TaTiPtAl3 in P-3m1, P-3m1-ordered, unlike-pair fraction 62%
functional: PET-MAD-S 1.6 (machine-learned potential)
bulk modulus: 168 GPa

Mo6SnGa in P4/mmm
functional: HSE06 hybrid DFT
bulk modulus: 239 GPa

Ti7Pb4 in R-3m
functional: MACE-MPA-0 (machine-learned potential)
bulk modulus: 86 GPa

Pd2Pt2Cu in Cmcm
functional: SevenNet-0 (machine-learned potential)
bulk modulus: 186 GPa

InGa2AlP4 in P-42m
functional: r2SCAN meta-GGA
bulk modulus: 84 GPa

CaI2 in Pnma
functional: HSE06 hybrid DFT
bulk modulus: 10 GPa

LaCo2Ga2 in P4/nmm
functional: DFT (PBEsol)
bulk modulus: 118 GPa

K2PdO2 in Cmc21
functional: MACE-MPA-0 (machine-learned potential)
bulk modulus: 41 GPa

SrZrTi2O7 in C2
functional: rigid-ion Morse (force field)
bulk modulus: 118 GPa

Na2AlVO4 in P2/m
functional: MACE-MPA-0 (machine-learned potential)
remark: not the ground state
bulk modulus: 121 GPa

Sc3CoIn3Ge2 in P-62m
functional: r2SCAN meta-GGA
bulk modulus: 94 GPa

LaCoPb in P4/nmm
functional: r2SCAN meta-GGA
remark: doubtful
bulk modulus: 57 GPa